Computed values

[RPBE + defect scattering theory] AlPt (P213) (remark: not checked against measurements; only the initial slope, as a whole at.% may add far less; may not be converged with the cell's size; spin-orbit coupling would change it): residual resistivity per at.% of excess Pt (dilute limit, with Pt on Al's site as the compensating defect) = 68.2 μΩ cm
[RPBE + defect scattering theory] Al2Pt (Fm-3m) (remark: not checked against measurements; spin-orbit coupling would change it): residual resistivity per at.% of excess Pt (dilute limit, with interstitial Pt as the compensating defect) = 6.31 μΩ cm
[PBEsol + defect scattering theory] Pt2Si (I4/mmm) (remark: not checked against measurements; spin-orbit coupling would change it): residual resistivity per at.% of excess Pt (dilute limit, with Si vacancy as the compensating defect) = 7.86 μΩ cm